Calculated properties

Crystal  System  Theory  Remark  ΔE‡ from the separately adsorbed reactants [eV]
reaction step from Al(CH$_3$)$_2$* and MoOCl$_4$* to Al(CH$_3$)$_2$Cl* and MoOCl$_3$* on the Mo(110) facet  -  r2SCAN+rVV10//rev-vdW-DF2  the same calculation in rev-vdW-DF2 missed its lab check; the path may rise further; only an estimate, as no saddle converged; further bonds break past the saddle  0.50
Langmuir–Hinshelwood step Si$_2$H$_6$* + Cl* → SiH$_3$SiH$_2$* + HCl* on the (111) surface of Rh precovered with 6.0 Cl per nm²  1.01 nm² surface supercell  r2SCAN+rVV10//rev-vdW-DF2  the same calculation in rev-vdW-DF2 missed its lab check on clean surfaces' barriers; it may split as it lands; the path may rise further; only an estimate, as no saddle converged; the slab's lower magnetic state isn't used  0.24
conversion of surface-bound cyclo[C(C(C)(CH$_3$))CHCHC(C)CHCH] to cyclo[C(C(C)(CH$_3$))CHCC(C)CHCH] by O adatoms, with OH* as co-product, on Ru(10-11)  -  RPBE//rev-vdW-DF2  -  1.67
*CH$_3$CO + *O → *CH$_2$CO + *OH on Ir(211)  -  rev-vdW-DF2  this method missed its lab check; the barrier may be too low, as DFT didn't follow the whole path  1.58